DFT results

crystal  space group  case  theory  result
Sc2I2Cl  C2/m  -  r2SCAN+rVV10 shifted to the HSE06 gap  refractive index at 589 nm (nearly perpendicular to the ab plane) 1.78; refractive index at 589 nm (along b) 2.06; refractive index at 589 nm (at 9° from a) 2.27
intermetallic Ti4NbAl  Cmcm  -  r2SCAN  mean Bader basin volume (Ti) 14.4 Å³; mean Bader basin volume (Nb) 25.3 Å³; mean Bader basin volume (Al) 19.0 Å³
intermetallic La2PtAu  P21/m  -  r2SCAN  volume 26.5 Å³/atom
BaNbO2(AsO4)  P21/c  -  HSE06  calculated band gap 5.28 eV
intermetallic SmRh2  Fd-3m  -  r2SCAN  shear modulus 59.9 GPa; Young's modulus 160 GPa; Poisson ratio 0.33; density 11 g/cm³; hydrostatic bulk modulus 161 GPa; universal anisotropy index 0.35
Nb2NiSe2S4  C2/m  -  r2SCAN+rVV10  plasma frequency 2.28 eV; rms Fermi velocity 5.12 ×10⁵ m/s; resistivity times mean free path 50.4 ×10⁻¹⁶ Ω m²; lowest plasma frequency 0.34 eV; highest plasma frequency 3.79 eV; resistivity times mean free path along best axis 18.6 ×10⁻¹⁶ Ω m²
intermetallic ZrIrZn  Cmcm  -  r2SCAN  formation energy -0.81 eV/atom
intermetallic Ba6Sr2RhAu  Fm-3m  197Au nuclear gamma resonance (NGR) spectrum  r2SCAN  quadrupole splitting (Au) 0.00 mm/s
AcGaRuO6  P-31c  99Ru Mössbauer spectrum  r2SCAN  isomer shift against Ru metal (Ru) 0.32 mm/s; quadrupole coupling (Ru) -0.98 mm/s; field gradient Vzz (Ru) -12.7 ×10²¹ V/m²; field gradient's asymmetry (Ru) 0.14
intermetallic LaWFe11  Imm2  -  r2SCAN  sizes of spin moments (with spin-orbit coupling, La) 0.30 μB; sizes of spin moments (with spin-orbit coupling, W) 0.69 μB; net spin moment (with spin-orbit coupling) 26.53 μB per formula unit
intermetallic VRuAg2  P4/nmm  -  r2SCAN  colour CIELAB (L*) 83; colour CIELAB (a*) 0.00; colour CIELAB (b*) 1; colour CIELAB (C*) 1
cesium lithium barium fluoride CsLiBaF4  Cmcm  -  r2SCAN  electron mass (along a) 0.53 m_e; electron mass (along c) 0.55 m_e; electron mass (along b) 1.1 m_e
Li2GeSe3  Cc  -  r2SCAN  electron density of states mass 0.79 m_e; effective density of conduction states at 300 K 1.8e+19 per cm³; distance to the next conduction band 0.59 eV; hole mass 0.93 m_e; hole density of states mass 1.5 m_e; effective density of valence states at 300 K 4.7e+19 per cm³
Ti3AuN  Cmcm  -  r2SCAN  reflectance (450 nm) 49 %; reflectance (550 nm) 54 %; reflectance (633 nm) 57 %; reflectance (650 nm) 57 %
intermetallic Ca3Ru2Zn9  Immm  -  r2SCAN  states at the Fermi level per eV per atom of its element (Ca 3d) 0.41; states at the Fermi level per eV per atom of its element (Ru 4d) 0.77; states at the Fermi level per eV per atom of its element (Zn 3d) 0.009
Ti3Pt2Ga  P4/mmm  -  r2SCAN  interband ε2 (3 eV) 15; interband ε2 (5 eV) 12
rubidium potassium manganese oxide RbKMnO4  Pnma  -  r2SCAN+U  magnetic moment 0.14 μB/atom
Ni4CBi2  I4/mmm  -  r2SCAN  electrons per atom (filled shells, Bi 6p) 3.3; band centre from the Fermi level (filled shells, Bi 6p) -3.74 eV
AgReCl6  R-3  -  r2SCAN  volume 23.6 Å³/atom
intermetallic NbNiAl2  P4/mmm  -  r2SCAN  volume 14.1 Å³/atom
RaSrCo2O6  Amm2  -  r2SCAN+U shifted to the HSE06 gap  calculated onset above band gap 0.18 eV; onset of direct absorption at 10 per μm 3.09 eV; direct absorption at 589 nm 0.00 per μm; efficiency of an ideal solar cell 0.5 μm thick by direct absorption 6.4 %
potassium americium chloride K2AmCl6  P21/c  -  r2SCAN+rVV10 shifted to the HSE06 gap  refractive index at 589 nm (along b) 1.81; refractive index at 589 nm (nearly perpendicular to the bc plane) 1.81; refractive index at 589 nm (at 4° from c) 2.21
magnesium iron chromium oxide Mg14FeCrO16  Pmmm  -  r2SCAN+U  formation energy -2.85 eV/atom
intermetallic Sr2Pd2Zn  Immm  -  r2SCAN  electrons per atom (filled shells, Pd 4d) 9.7; band centre from the Fermi level (filled shells, Pd 4d) -2.95 eV; electrons per atom (filled shells, Zn 3d) 10; band centre from the Fermi level (filled shells, Zn 3d) -7.32 eV